SmFe2C2 (I4/mmm), +3% biaxial strain in the (100) plane, other dimensions held | DFT-PBEsol | magnetic moment 1.11 μB per atom
Mn5Co6Ge (Immm), uniaxially strained by +1% along [001] | DFT (r2SCAN) | magnetic moment 1.75 μB per atom
Sr4TiCoO8 (Cmmm) | DFT-PBEsol | magnetic moment 0.07 μB per atom
K2LiNiF6 (Fm-3m) | PBE+U | magnetic moment 0.00 μB per atom
Co3Ag4Cu (P2/m) | DFT (r2SCAN) | magnetic moment 0.71 μB per atom
BaMn2Si2 (I4/mmm) | optB86b-vdW | magnetic moment 0.00 μB per atom
EuNiSi3 (I4mm), at the lattice parameters of EuNiGe3 | BEEF-vdW | magnetic moment 1.34 μB per atom
NaRuBiSbO6 (R3), -1.2% isotropic strain within the (0001) plane | optPBE-vdW | magnetic moment 0.10 μB per atom
MnPtNi4 (Cmmm) | DFT (r2SCAN) | magnetic moment 1.16 μB per atom
Rb2VBr5 (I4mm) | DFT-PBEsol | magnetic moment 0.25 μB per atom
HfVS4 (C2/m) | r2SCAN+D3(BJ) | magnetic moment 0.17 μB per atom
Zr4CrN5 (R-3m), uniaxially strained by +2.4% along [0001] | DFT (r2SCAN) | magnetic moment 0.22 μB per atom